Computed values

gas-phase dissociative ionization e⁻ + InCl3(py) → InCl2(py) + Cl⁺ + 2 e⁻, py: pyridine
functional: B2GP-PLYP-D3(BJ)//ωB97X-D3(BJ)
remark: not checked against measurements
thermodynamic threshold (T = 0 K): 16.89 eV

corundum (aluminum(III) oxide), silicon–hydrogen defect pair (Si<sub>Al</sub>–H<sub>i</sub>), ground-state configuration in each charge state
functional: HSE06
remark: the pair may not be bound; not checked against measurements
lowest eigenvalue of the elastic dipole tensor in charge state +2, with the Fermi level at the VBM (positive for lattice expansion): -6.3 eV
elastic dipole P<sub>mid</sub> (intermediate eigenvalue, positive for outward expansion of the crystal), charge +2, E<sub>F</sub> = VBM: -2.2 eV
P<sub>1</sub> in the +2 charge state for E<sub>F</sub> = E<sub>v</sub> (elastic dipole principal values ordered P<sub>1</sub> ≥ P<sub>2</sub> ≥ P<sub>3</sub>, positive for dilatation of the crystal): 14.0 eV

clean InN(10-10), reaction GaCl(g) → GaCl* (adsorption of a growth species), 1.61 nm² cell
functional: rev-vdW-DF2//r²SCAN+rVV10
remark: not checked against measurements
adsorption energy (negative values indicate binding): -1.99 eV

SiH2 adsorbed on bare Co(0001), coverage 1.19 per nm², intact
functional: RPBE
remark: the same calculation in r2SCAN+rVV10 missed its lab check
E<sub>ads</sub> (negative for stable adsorption): -3.22 eV

V_N near the interfaces of SiO<sub>2</sub> on polar-terminated GaN, in GaN, 1.3 Å from interface 1 (GaN (0001), Ga face, against SiO<sub>2</sub>), 4 Ga neighbours
functional: HSE06
remark: one site in one model; one charge is only metastable; the defect moves or rebonds away from this site; includes a wider rearrangement of the stack; this method missed its lab check; includes rebonding
vertical charge transition level above the GaN VBM (charge -2 → -1): 3.05 eV
E<sub>rel</sub> (q: -2 → -1, after the vertical transition): 1.29 eV
ΔQ (-1/-2): 21.8 amu^½ Å

bare (0001)-oriented β-Si<sub>3</sub>N<sub>4</sub> surface, Cl atom (bonded to Si of the surface) of reacted SiH2Cl2 (split into ClH2Si (on N and Si) and Cl (on Si)), at a coverage of 0.67/nm²
functional: r²SCAN ΔSCF on r²SCAN+rVV10 geometries
remark: its lab check passed, but had no case like this; the surface is metastable, as it has a lower form; other products may be lower
Cl 2p3/2 core ionization energy (relative to the vacuum level of the surface with no adsorbate, calibrated using one experimental peak): 205.15 eV

O vacancy with 2 added H atoms near the amorphous Al<sub>2</sub>O<sub>3</sub>/amorphous InGaZnO<sub>4</sub> interface, 0.4 angstroms inside the Al<sub>2</sub>O<sub>3</sub> (amorphous) from interface 2
functional: HSE06
remark: one site in one model; a metastable level; this method missed its lab check
E<sub>t</sub> − E<sub>v</sub> (+1/0), a-InGaZnO<sub>4</sub>: 2.07 eV

gaseous TiCp(OMe)2⁻, singlet, anion of: (cyclopentadienyl)dimethoxotitanium
functional: PBE0-D3(BJ)//ωB97X-D3(BJ)
remark: a ground state's spin is unsure; more diffuse functions might bind the anion more; the ion is at best metastable
ΔE(singlet → triplet) excluding zero-point energy: -0.11 eV

intermediate of the gas-phase silylation Rh(C2H4)2Cp + SiH4 → Rh(C2H4)2(SiH3) + CpH, singlet, containing the reactant's Rh–C bond and the product's Rh–Si bond but no other reacting bond
functional: PBE0-D3(BJ)//ωB97X-D3(BJ)
remark: not checked against measurements
H − H(separated reactants) at 298 K: 75.8 kJ/mol

reaction Ru(dmbd)(CO)3* → Ru(CO)3* + dmbd* on Ru(0001) precovered with 7.5 H per nm², 1.59 nm² cell, dmbd: 2,3-dimethylbutadiene
functional: harmonic transition-state theory on r²SCAN+rVV10//rev-vdW-DF2
remark: the same calculation in rev-vdW-DF2 missed its lab check on clean surfaces' barriers; a ligand is bound by another atom than usual; DFT didn't follow the whole path; may be too fast, as any rise to the separated fragments isn't counted
lg(k<sub>fwd</sub>/s⁻¹) at 200 °C: -1.0
lg(k<sub>fwd</sub>/s⁻¹) at 300 °C: 1.6
lg(k<sub>fwd</sub>/s⁻¹) at 400 °C: 3.4

attack of H<sub>3</sub>PO<sub>4</sub>(aq) that breaks the Si–N bond of Si(NH<sub>2</sub>)<sub>3</sub>-N(SiH<sub>3</sub>)<sub>2</sub> (a cluster representing silicon nitride), 3 added explicit waters, c(etchant) = 1 mol/L, associative path instead of the lowest path located
functional: ωB97M-V/C-PCM//B3LYP-D4
remark: this method missed its lab check; rough, as a constrained structure stands in for a saddle; ωB97M-V's Si-N barriers are far below those from measured etch rates
overall free-energy barrier ΔG‡ (25 °C, largest climb from the reactants or any earlier minimum): 77.3 kJ/mol

ZrCl<sub>4</sub> on bare La<sub>2</sub>O<sub>3</sub>(0001) in its hexagonal polymorph, molecular adsorption, coverage 0.83 nm⁻²
functional: ωB97M-V//r²SCAN+rVV10
remark: not checked against measurements
E<sub>ads</sub> (negative for stable adsorption): -2.99 eV

a single Au adatom on bare TiC(100), unreacted with the surface
functional: r²SCAN+rVV10
remark: this method missed its lab check
−E<sub>ads</sub>, relative to the free atom (positive for stable adsorption): 2.44 eV

gaseous MeC≡CMe, name: 2-butyne
functional: binary-encounter-Bethe (BEB) theory on Hartree-Fock orbitals with an ωB97M-V threshold
remark: not checked against measurements
total electron impact ionisation cross-section at 70 eV: 9.77 Å²
total electron impact ionisation cross-section at 100 eV: 9.46 Å²
total electron impact ionisation cross-section at 200 eV: 7.44 Å²
total electron impact ionisation cross-section at 500 eV: 4.33 Å²
total electron impact ionisation cross-section at 1000 eV: 2.61 Å²

the Σ7 (21-30)[0001] symmetric tilt grain boundary in hcp Os
functional: PBEsol + Landauer transport
remark: the same calculation in r2SCAN missed its lab check
AR: 1.47 fΩ m²
electron reflection coefficient R (mean): 63.3 %
areal Landauer conductance: 0.4313 ×10¹⁵ S/m²

V_O filled by two H in amorphous Ga<sub>2</sub>O<sub>3</sub>, 8 electron-trapping sites sampled, Fermi level at the CBM
functional: DD-PBE0
remark: a learned potential made the glass; not checked against measurements
share of sites most stable in charge state 0: 100 %

B at the coincidence interface of Mo(110) with N-terminated wurtzite AlN(000-1), one solute atom per 0.84 nm², matched at 6:5 surface cells, rotated by 19.5°, AlN strained by 1.4% and -0.6%
functional: GGA-PBEsol
remark: the same calculation in r2SCAN missed its lab check; an idealized interface, with no sites tried inside the AlN
free-surface minus interface segregation energy per solute atom (Rice-Wang, negative = embrittling), with the solute on the Mo fracture surface: 0.05 eV

gas-phase reaction InMe2(iBu) → InMe2 + iBu
functional: ωB97M(2)//PBE0-D3(BJ)
remark: not checked against measurements
bond dissociation enthalpy (BDE) at 298 K: 258.7 kJ/mol

isolated neutral Al–Ir atom pair, lowest state found, head-on (180° c.m. scattering), c.m. energies
functional: scalar-relativistic MP2
remark: not checked against measurements
apsis of the collision at 300 eV: 0.793 angstrom

a-InGaZnO (In:Ga:Zn = 4:1:1), O atom (neighbours Zn at 1.98 Å (which has 5 O), In at 2.13 Å (4 O), In at 2.16 Å (6 O), In at 2.22 Å (6 O); 2.96 Å from the defect) at an O vacancy (charge 0; the missing O was bonded to 2 In, 1 Ga and 1 Zn; nearest metals Ga at 1.3 Å, In at 2.0 Å, In at 2.4 Å, Zn at 2.5 Å and In at 3.5 Å)
functional: r²SCAN with a full core hole
remark: such values missed their lab check; a learned potential made the glass
chemical shift of the O K absorption edge onset vs. the same atom with the defect absent: -0.57 eV
O K-edge XAS centroid shift vs. the same atom in the defect-free structure: 0.18 eV

amorphous SiO2 with 4.1 OH per nm², etch step (*O)2SiCl2 + HF(g) → (*O)SiCl2F + *OH (HF breaking the Si-O back bond; once the site has reacted with 1 HCl), at the Si that starts bonded to O at 1.60, O at 1.61, Cl at 2.02 and Cl at 2.04 Å, whose 1.61 Å bond breaks, 1.45 nm² cell
functional: transition-state theory on r²SCAN+rVV10
remark: this method missed its lab check on barriers; one patch of a glass that a learned potential made; one site of one small amorphous model; the surface is metastable, as it has a lower form
log10 of the reaction rate per free site in s⁻¹ from the gas phase at 1 Torr and 250 °C: -4.5
log10 of the reaction rate per free site in s⁻¹ from the gas phase at 1 Torr and 600 °C: -1.8
log10 of the rate constant in s⁻¹ for reaction from the adsorbed state at 25 °C: -10.7
log10 of the rate constant in s⁻¹ for reaction from the adsorbed state at 250 °C: -0.9
log10 of the rate constant in s⁻¹ for reaction from the adsorbed state at 600 °C: 4.3

amorphous In-Zn oxide (In:Zn = 1:3), O atom (bonded to 2 In and 2 Zn; 3.05 Å from the defect) (the higher in coupling of 2 such) at an O vacancy holding one H (charge +1; as H on metal; the missing O was bonded to 1 In and 3 Zn; nearest metals Zn at 2.0 Å, Zn at 2.0 Å, In at 2.4 Å, Zn at 2.4 Å and Zn at 3.2 Å)
functional: r²SCAN
remark: such values missed their lab check; a learned potential made the glass
C_Q (e²qQ/h) of ¹⁷O: 1.60 MHz
η (EFG): 0.75

HBr adsorbed on W(110)-(2×1)-O with 0.5 ML O in threefold hollows, molecular adsorption, coverage 0.88 nm⁻²
functional: r²SCAN+rVV10
remark: at best metastable, as a reacted form is lower in r2SCAN+rVV10
Bader net charge on the adsorbed molecule or its fragments: 0.06 e
ΔΦ: -0.32 eV

clean (100)-oriented aluminum surface, recoil ejection of Al from the surface, kick 25° from the outward normal at a random open azimuth to the Al atom, which has 8 Al-Al bonds to the surface and is outermost, 1.27 nm² cell at 0 K, one trajectory after a recoil of 5.666 eV
functional: r²SCAN molecular dynamics
potential energy gained by the system at time 9.88 fs: 0.36 eV
potential energy gained by the system at time 18.82 fs: 0.82 eV
potential energy gained by the system at time 28.19 fs: 1.24 eV
potential energy gained by the system at time 38.02 fs: 1.66 eV
potential energy gained by the system at time 50.18 fs: 2.16 eV
potential energy gained by the system at time 61.33 fs: 2.59 eV

(100) surface of Si<sub>0.5</sub>Ge<sub>0.5</sub> in the 2×1 reconstruction with one H at each end of every dimer, etch step (*Ge)(*GeH)(*Si)SiH + HF(g) → (*GeH)(*Si)SiHF + *GeH (HF breaking the Si-Ge back bond), initial coordination shell of Si: H at 1.49 Å, Si at 2.36 Å, two Ge at 2.40 and 2.45 Å, rupture of the 2.40 Å bond, supercell area 1.22 nm²
functional: transition-state theory on rev-vdW-DF2//r²SCAN+rVV10
remark: r2SCAN+rVV10 missed its lab check on barriers; one random arrangement of the alloy
log10 of the reaction rate per free site in s⁻¹ from the gas phase at 1 Torr and 25 °C: -16.3
log10 of the reaction rate per free site in s⁻¹ from the gas phase at 1 Torr and 250 °C: -7.9
log10 of the reaction rate per free site in s⁻¹ from the gas phase at 1 Torr and 600 °C: -3.4
log10 of the rate constant in s⁻¹ for reaction from the adsorbed state at 25 °C: -10.3
log10 of the rate constant in s⁻¹ for reaction from the adsorbed state at 250 °C: -0.7

mono-Cl-terminated Si(100)-(2×1) (one Cl bonded to each dimer atom), etch step (*Si)2(*SiCl)Si• + CH3Cl(g) → (*Si)2(*SiCl)SiCl + CH3(g) (the dangling bond taking Cl from CH3Cl), lateral cell area of 1.18 nm²
functional: HSE06-D3(BJ)//r²SCAN+rVV10 with a ωB97M-V cluster correction
remark: r2SCAN+rVV10 missed its lab check on barriers; semilocal DFT tends to lower or remove radicals' barriers
reaction barrier with respect to the adsorbed reactant: 0.54 eV
transition-state energy vs. reactants at infinite separation: 0.25 eV
barrier for the reverse step, starting from the adsorbed products: 0.87 eV
effective activation energy E<sub>a</sub>,eff (largest uphill climb from any state to a later one, desorption included): 0.54 eV

the reaction Ir(hfac)(CO)2* + O* → Ir(hfac)(CO)* + CO2* on Ir(111), hfac: hexafluoroacetylacetonate
functional: rev-vdW-DF2
remark: this method missed its lab check
E<sub>a</sub> relative to separately adsorbed reactants: 1.53 eV

aqueous-phase [VO(C<sub>3</sub>H<sub>2</sub>O<sub>4</sub>)(OH)(H<sub>2</sub>O)<sub>2</sub>], distorted octahedral, singlet, ligand bound by 2 carboxyl O; ligand, in any protonation state: malonate
functional: ωB97M-V/SMD//B3LYP-D4 with no outer waters
energy of the highest occupied molecular orbital: -10.375 eV
orbital energy of the possibly diffuse LUMO: -1.324 eV
continuum solvation free energy ΔG<sub>solv</sub>: -157.5 kJ/mol
molecular dipole moment: 13.89 D

amorphous indium-zinc oxide (1:5 In:Zn), 10 non-hydroxyl O atoms (those within 4 Å of the defect) at interstitial H (charge -1; as a hydroxyl; nearest metals Zn at 2.4 Å, Zn at 2.5 Å, Zn at 2.5 Å, Zn at 2.5 Å and Zn at 2.6 Å)
functional: r²SCAN
remark: not checked against measurements; a learned potential made the glass; it may ionize in a larger cell; metals trap two of the electrons, and in HSE06 such forms are almost never as stable as charge +1; without the cell's charged background, about 0.2 eV higher per unit of positive charge
average initial-state O 1s core-level binding energy shift relative to the same atoms in the defect-free structure: -0.07 eV

N on O's site in amorphous In-Ga oxide (In:Ga = 2:1), mean over sites, Fermi level at the conduction band minimum, against ½N2 and ½O2
functional: HISS
remark: a learned potential made the glass; not checked against measurements, and a related check on crystals missed; a single hole may be bound too weakly
E^f (q = 0): 4.76 eV

gas-phase DEA reaction e⁻ + HOCH<sub>2</sub>CH<sub>2</sub>OH → CH<sub>2</sub>OH⁻ + CH<sub>2</sub>OH, parent molecule: ethylene glycol
functional: ωB97M-V//ωB97X-D3(BJ)
remark: not checked against measurements
thermodynamic threshold (T = 0 K): 3.79 eV

gaseous NiCp(OH), name: (cyclopentadienyl)(hydroxo)nickel
functional: ωB97M-V//ωB97X-D3(BJ)
remark: not checked against measurements; the double hybrid and the other functionals disagree
electron affinity at the fixed neutral geometry: 0.66 eV
adiabatic electron affinity E<sub>ea</sub>: 1.06 eV
vertical electron detachment energy of the anion: 1.71 eV